LDA run on orthorhombic MnFeB2 [Amm2] (remark: doubtful: it includes the strain energy of another functional's geometry) finished: formation energy from the elements = -0.47 eV atom⁻¹
r²SCAN run on orthorhombic Sn2PbMg2Se2Te3 [Immm] finished: formation energy from the elements = -0.67 eV atom⁻¹
r2SCAN+SOC run on tetragonal CaMgAu2 [P4/mmm] (remark: doubtful: it includes the strain energy of another functional's geometry) finished: formation energy from the elements = -0.71 eV atom⁻¹
PET-OMAD-S (machine-learned potential) run on rhombohedral ordered PbSe0.5Te0.5 [R3m] finished: formation energy from the elements = -0.38 eV atom⁻¹
vdW-DF3-opt1 run on monoclinic ordered GaP0.75Sb0.25 [Cm] (remark: doubtful: it includes the strain energy of another functional's geometry) finished: formation energy from the elements = -0.30 eV atom⁻¹
WC run on monoclinic Ba2LaTaO6 [C2/m] finished: formation energy from the elements = -3.31 eV atom⁻¹
MACE-MPA-0 (machine-learned potential) run on monoclinic La2PdPtSi2 [Pc] finished: formation energy from the elements = -1.05 eV atom⁻¹
vdW-DF-C09 run on tetragonal ordered Cs0.2Rb0.8Br [I4/mmm] (remark: doubtful: it includes the strain energy of another functional's geometry) finished: formation energy from the elements = -2.15 eV atom⁻¹